First-principles data

Formula	Theory	E − E_start [eV]
Si: silicon with 2 Na and 1 H added, and 1 Si removed, in charge state −1, structure ec0018	PBEsol	0.37